Sc<sub>3</sub>PdPt<sub>2</sub>In<sub>3</sub> [P-62m] | r2SCAN | d<sub>NN</sub>(Pd–In) 2.69 Å | d<sub>NN</sub>(Pt–In) 2.80 Å | d<sub>NN</sub>(Sc–Pt) 2.89 Å